Computed values

H/Si(111) (1 ML, on-top sites), ordered monolayer of the alkene C14H28 (Si-H* + R-CH=CH2 → Si-CH2CH2R*, R = dodecyl)
functional: r2SCAN+rVV10 on rev-vdW-DF2 geometries
remark: this kind of calculation missed its lab check
surface density that minimises the energy per adsorbed molecule (3.13, 3.91 and 5.21 compared): 3.91 molecules/nm²

TiO2 (anatase, (101) surface, no adsorbates), ordered monolayer of the amine C12H27N (R-NH2 → RNH2*, R = dodecyl)
functional: rev-vdW-DF2
remark: this kind of calculation missed its lab check
surface density that minimises the energy per adsorbed molecule (2.58, 3.45 and 5.17 compared): 2.58 molecules/nm²